Crystal & Case & Theory & Remark & Result \\
\hline
aqueous conversion of [ReO3Cl(OH)(H2O)]⁻ (distorted octahedral, singlet) to [ReO3Cl(OH)]⁻ (trigonal bipyramidal, singlet) & equation balanced using liquid H2O & PBE0-D3(BJ)/SMD//B3LYP-D4 with no outer waters & not checked against measurements & change in standard Gibbs free energy at 25 °C -22.1 kJ/mol \\
bare NiSi(010), in the setting Pnma, whose b is the shortest axis & F atom (bonded to C; one of 6 alike) of intact adsorbed hexafluorobutadiene, coverage 0.89 per nm² & PBEsol ΔSCF on r2SCAN+rVV10 geometries & not checked against measurements; the thin slab distorts; the surface is metastable, as it has a lower form; at best metastable, as a reacted form is lower & F 1s binding energy plus the adsorbate-free surface's work function, minus the 1s binding energy of F bonded to C in gaseous C$_{4}$F$_{6}$ at 1.31 Å from its heavy neighbor -3.84 eV \\
Sn-substituted 4H-SiC (P63mc, dopant concentration 3.8×10²⁰ cm⁻³, 0.781% of C positions) & neutral impurity under periodic boundary conditions, hexagonal-layer site surrounded by 4 Si, site-symmetry group 3m, cell held at the undoped r2SCAN lattice, without spin-orbit coupling & TASK on r2SCAN geometries & not checked against measurements; another form is close in energy, and other methods may prefer it & energy shift on doping of the lowest component of the split conduction band minimum -0.125 eV; lowest-sublevel spectral weight of the split conduction band minimum (CBM) 29 %; energy shift on doping of the second-lowest component of the split conduction band minimum 0.017 eV; spectral weight carried by the second-lowest level arising from the conduction-band-edge splitting 66 % \\
bare W(110) slab & surface W atom (bonded to 10 W, and to C of the adsorbate; 0.1 Å above the adsorbate-free surface's top heavy atom; one of 3 alike) beside reacted CoCp(CO)2 (split into C6H5CoO (on W) and CO (on W)), areal coverage of 0.88 per square nanometer & PBEsol ΔSCF on r2SCAN+rVV10 geometries & its lab check passed, but had no case like this; other products may be lower & Fermi-referenced W 4f7/2 XPS binding energy calibrated to a single measured peak 31.01 eV; E$_{B}$(W 4f7/2) − E$_{B}$(substrate W 4f7/2) -0.38 eV \\
the gas-phase abstraction MoO2Br2 + H → MoO2Br + HBr & - & ωB97M-V//ωB97X-D3(BJ) & this method missed its lab check on transition metals' reaction enthalpies & enthalpy change from reactants to products at 298 K -28.1 kJ/mol; reaction Gibbs energy Δ$_{r}$G at 100 °C and 1 bar -49.8 kJ/mol; reaction Gibbs energy Δ$_{r}$G at 200 °C and 1 bar -55.3 kJ/mol; reaction Gibbs energy Δ$_{r}$G at 300 °C and 1 bar -60.6 kJ/mol; reaction Gibbs energy Δ$_{r}$G at 400 °C and 1 bar -65.6 kJ/mol \\
a free-standing (011) film of 8 cation layers cut from polar orthorhombic (Pca21) HfO2 & polar axis c, with 2 × (O replaced by 2 F) on each face per 37 Å² cell & r2SCAN+rVV10 & not checked against measurements & mean bond length of F bound to 1 cation (at the polarization's negative face) 1.88 Å; mean Bader charge of F bound to 1 cation (at the polarization's negative face) -0.65 e; average bond length of 2-fold coordinated F at the negative polar surface 2.12 Å; mean Bader charge on F atoms coordinated to 2 cations on the negatively poled surface -0.76 e; average bond length of 3-fold coordinated O at the negative polar surface 2.06 Å; mean Bader charge on O atoms coordinated to 3 cations on the negatively poled surface -1.27 e \\
an O vacancy near the interface of amorphous Al2O3 on amorphous In3GaZn2O8 & 0.6 Å into the amorphous In3GaZn2O8 from interface 2, total charge +1, reaction: H in the O vacancy → the vacancy + H on a nearby anion & HISS + transition-state theory with a kT/h prefactor & one path at one site in one model; not checked against measurements & decadic logarithm of the forward rate constant in 1/s, corrected for zero-point energy, at 125 °C -9.6; decadic logarithm of the forward rate constant in 1/s, corrected for zero-point energy, at 400 °C -0.2 \\
reduced-density amorphous InGaZnO$_{4}$ (ρ = 5.24 g cm⁻³) & In atom (bonded to 5 O; 2.74 Å from the defect) at interstitial H (charge +1; as a hydroxyl; nearest metals Zn at 2.6 Å, In at 2.6 Å, In at 2.7 Å, Zn at 2.9 Å and Zn at 3.1 Å) & HSE06 on r2SCAN geometries & such values missed their lab check, which had only other elements; a learned potential made the glass & indium-115 quadrupolar coupling C_Q 266 MHz \\